Calculated properties

Within r²SCAN+rVV10, ordered ZrSe0.5S1.5 (Pmn2_1) is found to have a calculated smallest direct band-gap energy Eg,dir of 1.15 eV. Within HSE06, Li3Co9O16 (P1) is found to have a calculated smallest direct band-gap energy Eg,dir of 1.85 eV. Within HSE06, Cl14FeZr6 (Cmce) is found to have a calculated smallest direct band-gap energy Eg,dir of 2.32 eV and a calculated Eg (with SOC) of 2.28 eV. Within r²SCAN+rVV10, C3H2K2O5 (P21/c) is found to have a calculated smallest direct band-gap energy Eg,dir of 5.34 eV.